Calculated properties

1. Ti2TaNbW4 in P2/m: PBEsol (remark: without LO-TO splitting) highest phonon wavenumber at q = 0 (without LO–TO splitting) 271 cm⁻¹